Bi5Ru2O12 in C2/m
functional: DFT (r2SCAN)
V/N: 14 Å³ per atom

TcAl in P4/mmm
functional: DFT (r2SCAN)
V/N: 14 Å³ per atom